Simulation summary

Sc5Ga2Sb [I4/mcm, #140]; r2SCAN meta-GGA; elongation of the equilibrium shape 1; flatness of the equilibrium shape 1.229; mean surface energy of the equilibrium shape 1.24 J/m²; formation energy of a 5 nm particle -0.525 eV per atom; sphericity of the equilibrium shape 0.97
ReBe16Sn15As32 [P-4], (111) surface; r2SCAN meta-GGA; surface energy 0.86 J/m²